Computed values

At the scalar-relativistic r2SCAN level, a pair of neutral Lu and Pb atoms in vacuum (putative electronic ground state) shows a ΔE from the lowest to the next-lowest electronic configuration found at R = 1.1 Å of 0.29 eV, a ΔE from the lowest to the next-lowest electronic configuration found at R = 1.2 Å of 0.12 eV, a ΔE from the lowest to the next-lowest electronic configuration found at R = 1.3 Å of 0.13 eV, a ΔE from the lowest to the next-lowest electronic configuration found at R = 1.4 Å of 0.45 eV, a ΔE from the lowest to the next-lowest electronic configuration found at R = 1.5 Å of 0.66 eV and a ΔE from the lowest to the next-lowest electronic configuration found at R = 1.6 Å of 0.65 eV.